{"compound": "hydroxylated wurtzite ZnO(10-10) (OH_t 3.0 nm⁻², OH_br 3.0 nm⁻², H2O 3.0 nm⁻²)", "system": "C atom (in C5HF6O2; bonded to O and 2 C; one of 2 alike) of reacted hexafluoroacetylacetone (enol) (split into C5HF6O2 (on Zn) and H (on O)), coverage 0.75 × 10¹⁴ cm⁻²", "method": "r2SCAN ΔSCF on r2SCAN+rVV10 geometries", "remark": "its lab check passed, but had no case like this; other products may be lower; less sure, as electrons probably drifted into a level that the hole pulls down", "C 1s core ionization energy (relative to the vacuum level of the surface with no adsorbate, calibrated using one experimental peak) [eV]": 292.20}
{"compound": "clean (100) face of silicon with p(2×2)-ordered buckled dimers", "system": "band of the antisymmetric C-H stretch of CH3 bonded to N (the higher in wavenumber of 2 such; 9 modes per cell) at the reacting site after the step HfCp(NMe2)3 → Hf(C5H5)(NMe2)2* + NMe2*, lateral cell size 1.2 nm²", "method": "GGA-PBEsol", "remark": "the product may have lower forms", "harmonic vibrational frequency (intensity-weighted average) [cm-1]": 2962}